First-principles data

| Compound | Symmetry | System | Theory | Result |
|---|---|---|---|---|
| ZrRu₃C | Pm3̄m | - | DFT-r2SCAN | intrinsic resistivity at 300 K 12 uOhm cm |
| Li₂CaHfF₈ | I4̄ | - | BSE on r2SCAN | X-ray linear dichroism (XLD) at the fluorine K edge 1.09 Mb; BSE core-exciton binding energy of the first F K-edge peak 0.8 eV |
| (011̄) Na₄SnO₄ surface | P1̄ | - | r2SCAN+rVV10 | surface energy per unit area 0.7 J/m^2 |
| Ge3Te4 | R-3m | (01-18) surface | DFT-r2SCAN | surface energy per unit area 0.2 J/m^2 |